Computed values

Compound, Symmetry, Theory, Quadrupole coupling size (V) [MHz], Highest NQR line (V) [MHz]
Y2ScVO6, "R3, no. 146", r2SCAN+U, 10.5, 2.25